Calculated properties

## titanium disilicide (TiSi₂) (Fddd, No. 70), V_Si–C complex, C next to 3 Si and 1 Ti
r²SCAN results
minimum C-Si distance: 1.92 Å
minimum C-Ti distance: 2.47 Å
off-center displacement of C from the vacancy at the nearest ideal Si site: 1.70 Å

## cobalt monosilicide (CoSi) (P2₁3, No. 198), carbon at an interstitial site, most stable site, C next to 2 Si and 3 Co
r²SCAN results
minimum C-Si distance: 1.73 Å
minimum C-Co distance: 1.81 Å
distance between the C atom and the closest Si site of the perfect lattice: 1.26 Å

## interstitial C solute at the (111) twin interface in NiSi with the MnP structure, 2.63 solute atoms per nm²
r²SCAN results
shortest C–Si interatomic distance: 1.90 Å
shortest C–Ni interatomic distance: 1.99 Å
Bader partial charge on the C solute: -1.94 e
extra boundary-normal displacement of the grains compared with the clean boundary (positive = expansion): 0.05 Å

## interstitial C at the Σ17 (1 -5 5)/(-7 -1 1) asymmetric grain boundary (61.9°) in fluorite CoSi₂, site ranked 76 of 107 from the most stable by a learned potential, 0.99 solute atoms per nm²
r²SCAN results
remark: may depend on the cell's size
shortest C–Si interatomic distance: 1.79 Å
Bader partial charge on the C solute: -2.44 e
atomic volume of the C solute (Voronoi): 9.4 Å3

## titanium monosilicide (TiSi) (Pnma, No. 62), V_Ti–C complex, C next to 2 Si and 3 Ti
r²SCAN results
minimum C-Si distance: 1.88 Å
minimum C-Ti distance: 2.00 Å
d(C–nearest occupied ideal Ti site): 1.82 Å
distance from C to the nearest Ti vacancy: 2.5 Å